the gas-phase protolysis TiF4 + (CH3)3CNH2 → Ti((CH3)3CNH)F3 + HF by r2SCAN-D4//ωB97X-D3(BJ) (remark: the same calculation in ωB97M-V missed its lab check on activation energies; the saddle lies below the separated products) => singlet TS enthalpy relative to isolated reactants (T = 298 K) 54.7 kJ mol⁻¹
the gas-phase dissociative ionization e⁻ + SiH(CF3) → SiH + CF3⁺ + 2 e⁻ by B2GP-PLYP-D3(BJ)//ωB97X-D3(BJ) (remark: not checked against measurements) => thermochemical threshold at 0 K 12.00 eV
bixbyite Y2O3, Cu(Y), 8a site, CN = 6 (O), d_avg = 2.28 Å by r2SCAN with HSE06 band edges (remark: less sure for a partly filled d or f shell; the carriers may be the host's own; a charge may not be stable; the host's gap may be too narrow; this method missed its lab check) => (+2/+1) CTL above the VBM 0.55 eV, (+2/+1) CTL below the CBM 5.11 eV
bare monoclinic ZrO2(-111), reaction Zr(acac)2* + Hacac(g) → Zr(acac)3* + H* (on O) at a top Zr atom (originally bonded to 6 O), 1.33 nm² cell by ωB97M-V//r2SCAN+rVV10 (remark: not checked against measurements; a state may be metastable; crowded by its periodic images; the last uptake includes an O atom's return to its site) => reaction energy for uptake of the ligand -0.46 eV
CH on Hf/N-terminated HfN(100) by rev-vdW-DF2 (remark: the program warned about an electronic state) => d_min(C–N), adsorbate C to surface N 1.49 angstrom, d_min(C–Hf), adsorbate C to surface Hf 2.30 angstrom, d(C–H) in the adsorbate 1.11 angstrom
one adsorbed Ti atom on an Mo(110) substrate by r2SCAN+rVV10 (remark: this method missed its lab check on metal adatoms) => E_ads (vs. isolated atom, negative = bound) -4.829 eV
an extra Co atom in amorphous SiO2, charge +1, mean over cells by PBEsol on r2SCAN geometries (remark: the same calculation in r2SCAN missed its lab check; a learned potential made the glass) => activation barrier for moving 10 Å from the ground-state site 0.67 eV
Cu diffusion in the Σ9 symmetric tilt grain boundary of fcc Au with (221) boundary plane and [1-10] tilt axis by RPBE (remark: the same calculation in r2SCAN missed its lab check; may depend on the cell's width) => activation energy in the easiest direction minus the bulk value -0.14 eV, E_a,gb(min) − E_a,bulk + ΔE_seg -0.16 eV
gaseous ZrCl(NMe2)⁺, doublet, cation of: chloro(dimethylamido)zirconium by ωB97X-D3(BJ) => ZPVE 2.274 eV
gas-phase dissociation Co(OMe)2⁻ → Co(OMe) + OCH3⁻ by ωB97M-V//ωB97X-D3(BJ) (remark: not checked against measurements; a ground state's spin is unsure; spin-contaminated) => ΔE of dissociation at 0 K 3.54 eV
gaseous GaMe(CF3), name: methyl(trifluoromethyl)gallium by binary-encounter-Bethe (BEB) theory on Hartree-Fock orbitals with an ωB97M-V threshold (remark: not checked against measurements) => peak electron-impact total ionization cross section (TICS) 9.89 Å², electron energy at the ionization cross section maximum 97 eV
charge-compensated Y-doped tetragonal ZrO2 (P42/nmc) with Y on 12.5% of cation sites and vacancies on 3.12% of O sites, epitaxially strained to the (001) plane of the polar phase at +2% biaxial strain, in its own lowest-energy orientation, single Zr28Y4O62 SQS by r2SCAN+rVV10 (remark: the tetragonal cell is distorted, and is tetragonal only on average) => mean BEC of Y 3.92 e, mean BEC of Zr 5.27 e, mean BEC of O -2.63 e
amorphous indium-zinc oxide (1:3 In:Zn), O atom (bonded to 1 In and 3 Zn; 3.64 Å from the defect) at interstitial H (charge -1; as a hydroxyl; nearest metals Zn at 2.3 Å, Zn at 2.4 Å, Zn at 2.5 Å, Zn at 2.7 Å and Zn at 2.9 Å) by r2SCAN (remark: such values missed their lab check; a learned potential made the glass; it may ionize in a larger cell; metals trap two of the electrons, and in HSE06 such forms are almost never as stable as charge +1; includes a lasting rearrangement of the glass) => ¹⁷O quadrupole coupling constant (C_Q) -2.42 MHz, EFG asymmetry parameter η 0.16
a-SiO2 (OH coverage 4.1 nm⁻²) after O-H(surf) + Ru(PhEt)(Et-chd)(g) → O-Ru(PhEt)(Et-chd·H)(surf), H2 adsorbed, simulation cell cross-section 1.45 nm² by optB88-vdW//r2SCAN+rVV10 (remark: not checked against measurements; one patch of a glass that a learned potential made; the precursor's own reaction is doubtful; the slab has a lower form) => E_ads of the molecule (negative = bound) -0.11 eV
loss of H⁻ from gaseous SnHF⁻ to give SnF by ωB97M-V//ωB97X-D3(BJ) (remark: not checked against measurements) => ΔE of dissociation at 0 K 2.91 eV
hydrogen at the coincidence-lattice interface between Rh(111) and the N-terminated (000-1) face of wurtzite-structure AlN, 0.75 nm² of interface per solute atom, surface cell ratio 4:3, relative rotation 30°, residual AlN strain -0.1% / -0.1% by PBEsol (remark: the same calculation in r2SCAN missed its lab check; an idealized interface, with no sites tried inside the AlN) => change in Griffith work of interfacial separation per solute atom (Rice-Wang, negative if embrittling), solute on the rhodium fracture surface -0.96 eV